Calculated properties

## La3Cu2Ge4 [P-62m, #189]
r2SCAN meta-GGA results
maximum atomic magnetic moment μ_max: 0.10 Bohr magnetons
volume magnetization μ0M: 0.05 T
absolute spin polarisation at the Fermi level: 50 %
energy change from FM to the most stable non-FM ordering: 20 meV per magnetic atom

## Co3Ni13 [Im-3m, #229]
r2SCAN+rVV10 results
maximum atomic magnetic moment μ_max: 2.02 Bohr magnetons
volume magnetization μ0M: 1.05 T
absolute spin polarisation at the Fermi level: 77 %
energy change from FM to the most stable non-FM ordering: 30 meV per magnetic atom

## Cu2NiGeO5 [C2/m, #12]
r2SCAN+U results
remark: the magnetic order is undecided
maximum atomic magnetic moment μ_max: 1.70 Bohr magnetons
volume magnetization μ0M: 0.22 T
energy change from FM to the most stable non-FM ordering: -11 meV per magnetic atom

## Sr2CuCoN2 [P42/mnm, #136]
r2SCAN meta-GGA results
maximum atomic magnetic moment μ_max: 1.50 Bohr magnetons
volume magnetization μ0M: 0.00 T
absolute spin polarisation at the Fermi level: 0.00 %
energy change from FM to the most stable non-FM ordering: -18 meV per magnetic atom

## Ag2Cl3 [R-3c]
r2SCAN+rVV10 results
maximum atomic magnetic moment μ_max: 0.23 Bohr magnetons
volume magnetization μ0M: 0.10 T
absolute spin polarisation at the Fermi level: 57 %
energy change from FM to the most stable non-FM ordering: 9 meV per magnetic atom

## MnCo2Al4 [I4/mmm, #139]
r2SCAN meta-GGA results
maximum atomic magnetic moment μ_max: 3.00 Bohr magnetons
volume magnetization μ0M: 0.17 T
absolute spin polarisation at the Fermi level: 35 %
energy change from FM to the most stable non-FM ordering: 10 meV per magnetic atom

## Cu6CrO8Cl [Fm-3m]
r2SCAN+U results
remark: the magnetic order is undecided
maximum atomic magnetic moment μ_max: 2.10 Bohr magnetons
volume magnetization μ0M: 0.19 T
absolute spin polarisation at the Fermi level: 50 %
energy change from FM to the most stable non-FM ordering: -8 meV per magnetic atom

## gamma-LiFeO2
r2SCAN+U results
maximum atomic magnetic moment μ_max: 3.96 Bohr magnetons
volume magnetization μ0M: 0.00 T
energy change from FM to the most stable non-FM ordering: -176 meV per magnetic atom
measured: ordered moment 4.5 μB (tetragonal, for Fe, 77 K)

## ScNbSi [P4/nmm, #129]
r2SCAN meta-GGA results
remark: the magnetic order is undecided
maximum atomic magnetic moment μ_max: 0.25 Bohr magnetons
volume magnetization μ0M: 0.12 T
absolute spin polarisation at the Fermi level: 16 %
energy change from FM to the most stable non-FM ordering: 3 meV per magnetic atom

## YMn4Ga4Al4 [I4/mmm]
r2SCAN meta-GGA results
remark: the magnetic order is undecided
maximum atomic magnetic moment μ_max: 3.09 Bohr magnetons
volume magnetization μ0M: 0.00 T
absolute spin polarisation at the Fermi level: 0.00 %
energy change from FM to the most stable non-FM ordering: -3 meV per magnetic atom

## MgFeTi4O10 [Amm2, #38]
r2SCAN meta-GGA results
maximum atomic magnetic moment μ_max: 3.41 Bohr magnetons
volume magnetization μ0M: 0.00 T
energy change from FM to the most stable non-FM ordering: -28 meV per magnetic atom

## Fe5Si3 [P63/mcm, #193]
r2SCAN meta-GGA results
maximum atomic magnetic moment μ_max: 2.46 Bohr magnetons
volume magnetization μ0M: 0.00 T
absolute spin polarisation at the Fermi level: 0.00 %
energy change from FM to the most stable non-FM ordering: -11 meV per magnetic atom
measured: ordered moment 1.55 μB (D8_8 (Mn5Si3 type), for Fe, 0 K, 6g site), saturation magnetisation 0.75 T

## MnRhAl2 [P4/mmm, #123]
r2SCAN meta-GGA results
maximum atomic magnetic moment μ_max: 2.89 Bohr magnetons
volume magnetization μ0M: 0.56 T
absolute spin polarisation at the Fermi level: 14 %
energy change from FM to the most stable non-FM ordering: 25 meV per magnetic atom

## Ca3GdTe4 [Pmmm]
r2SCAN meta-GGA results
remark: the magnetic order is undecided
maximum atomic magnetic moment μ_max: 7.21 Bohr magnetons
volume magnetization μ0M: 0.00 T
absolute spin polarisation at the Fermi level: 0.00 %
energy change from FM to the most stable non-FM ordering: -4 meV per magnetic atom

## GdAlO3 perovskite [Pnma]
r2SCAN meta-GGA results
maximum atomic magnetic moment μ_max: 6.86 Bohr magnetons
volume magnetization μ0M: 0.00 T
energy change from FM to the most stable non-FM ordering: -2 meV per magnetic atom
measured: ordered moment 6.1 μB (for Gd, below 0.83 of the Néel temperature, neutron diffraction)

## Cu3Mg(OH)6Cl2 [R-3m]
r2SCAN+U results
remark: the magnetic order is undecided
maximum atomic magnetic moment μ_max: 0.73 Bohr magnetons
volume magnetization μ0M: 0.00 T
energy change from FM to the most stable non-FM ordering: -16 meV per magnetic atom

## Ti5Nb3 [P4/mmm, #123]
r2SCAN meta-GGA results
maximum atomic magnetic moment μ_max: 0.97 Bohr magnetons
volume magnetization μ0M: 0.00 T
absolute spin polarisation at the Fermi level: 0.00 %
energy change from FM to the most stable non-FM ordering: -36 meV per magnetic atom

## TiCr3Mn2B4 [Amm2, #38]
r2SCAN meta-GGA results
maximum atomic magnetic moment μ_max: 2.49 Bohr magnetons
volume magnetization μ0M: 0.00 T
absolute spin polarisation at the Fermi level: 0.00 %
energy change from FM to the most stable non-FM ordering: -11 meV per magnetic atom

## Pu2AlSi2 [P4/mbm, #127]
r2SCAN meta-GGA results
maximum atomic magnetic moment μ_max: 4.93 Bohr magnetons
volume magnetization μ0M: 0.00 T
absolute spin polarisation at the Fermi level: 0.00 %
energy change from FM to the most stable non-FM ordering: -29 meV per magnetic atom

## TbScGe [I4/mmm, #139]
DFT (PBEsol) results
remark: 4f moments left out; the magnetic order is undecided
maximum atomic magnetic moment μ_max: 0.12 Bohr magnetons
volume magnetization μ0M: 0.07 T
absolute spin polarisation at the Fermi level: 10 %
energy change from FM to the most stable non-FM ordering: 2 meV per magnetic atom

## WMn3B4 [Pmm2]
r2SCAN meta-GGA results
maximum atomic magnetic moment μ_max: 2.44 Bohr magnetons
volume magnetization μ0M: 1.11 T
absolute spin polarisation at the Fermi level: 0.00 %
energy change from FM to the most stable non-FM ordering: 6 meV per magnetic atom

## C14 VBe2 [P63/mmc, #194]
r2SCAN meta-GGA results
remark: the magnetic order is undecided
maximum atomic magnetic moment μ_max: 0.71 Bohr magnetons
volume magnetization μ0M: 0.00 T
absolute spin polarisation at the Fermi level: 0.00 %
energy change from FM to the most stable non-FM ordering: 0.0 meV per magnetic atom

## V [Pm-3n, #223]
r2SCAN+rVV10 results
remark: the magnetic order is undecided
maximum atomic magnetic moment μ_max: 0.47 Bohr magnetons
volume magnetization μ0M: 0.00 T
absolute spin polarisation at the Fermi level: 0.00 %
energy change from FM to the most stable non-FM ordering: -3 meV per magnetic atom

## W2GeAs3 [P-4m2, #115]
r2SCAN meta-GGA results
maximum atomic magnetic moment μ_max: 0.50 Bohr magnetons
volume magnetization μ0M: 0.15 T
absolute spin polarisation at the Fermi level: 20 %

## KCu(CO3)F [Pmc21, #26]
r2SCAN meta-GGA results
maximum atomic magnetic moment μ_max: 0.65 Bohr magnetons
volume magnetization μ0M: 0.00 T
energy change from FM to the most stable non-FM ordering: -64 meV per magnetic atom

## Zn2NiSeO6 [C2/c, #15]
r2SCAN+U results
remark: the magnetic order is undecided
maximum atomic magnetic moment μ_max: 1.68 Bohr magnetons
volume magnetization μ0M: 0.22 T
energy change from FM to the most stable non-FM ordering: 0.0 meV per magnetic atom

## MnRhBe2 [Fm-3m, #225]
r2SCAN meta-GGA results
maximum atomic magnetic moment μ_max: 3.31 Bohr magnetons
volume magnetization μ0M: 0.92 T
absolute spin polarisation at the Fermi level: 48 %
energy change from FM to the most stable non-FM ordering: 49 meV per magnetic atom

## Sc2Zr3N4 [P-3m1, #164]
r2SCAN meta-GGA results
remark: the magnetic order is undecided
maximum atomic magnetic moment μ_max: 0.06 Bohr magnetons
volume magnetization μ0M: 0.04 T
absolute spin polarisation at the Fermi level: 30 %

## Na3V3O8 [C2/c]
r2SCAN+U results
maximum atomic magnetic moment μ_max: 1.46 Bohr magnetons
volume magnetization μ0M: 0.00 T
energy change from FM to the most stable non-FM ordering: -2 meV per magnetic atom

## Gd6WO12 [R-3, #148]
r2SCAN meta-GGA results
maximum atomic magnetic moment μ_max: 6.83 Bohr magnetons
volume magnetization μ0M: 0.00 T
energy change from FM to the most stable non-FM ordering: -5 meV per magnetic atom

## UFe2Si2 [I4/mmm, #139]
r2SCAN meta-GGA results
maximum atomic magnetic moment μ_max: 2.53 Bohr magnetons
volume magnetization μ0M: 0.32 T
absolute spin polarisation at the Fermi level: 21 %
energy change from FM to the most stable non-FM ordering: -5 meV per magnetic atom

## Fe4CoGa [P4/mmm]
r2SCAN meta-GGA results
maximum atomic magnetic moment μ_max: 2.92 Bohr magnetons
volume magnetization μ0M: 1.99 T
absolute spin polarisation at the Fermi level: 43 %
energy change from FM to the most stable non-FM ordering: 8 meV per magnetic atom